Computed values

Task: estimate the SCAN result for CdZnTeSe (R3m) (remark: doubtful: it includes the strain energy of another functional's geometry).
Answer: E$_{mix}$ (ref. CdZnSe$_2$ and CdZnTe$_2$, both R3m) -13.15 meV/atom